{"formula": "clean GaN(10-10) surface", "case": "recoil ejection of Ga from the surface, Ga atom 0.26 Å below the topmost atom, with 3 Ga-N bonds to the surface, 10.3 eV recoil along the outward surface normal, 0.99 nm² cell, 0 K, single trajectory", "xc": "r²SCAN molecular dynamics", "atomic-sphere magnetic moment of the Ga at t = 9.87 fs [μB]": 0.00, "atomic-sphere magnetic moment of the Ga at t = 21.14 fs [μB]": 0.28, "atomic-sphere magnetic moment of the Ga at t = 34.19 fs [μB]": 0.05, "atomic-sphere magnetic moment of the Ga at t = 46.35 fs [μB]": 0.02, "atomic-sphere magnetic moment of the Ga at t = 62.44 fs [μB]": 0.02, "atomic-sphere magnetic moment of the Ga at t = 79.28 fs [μB]": 0.02}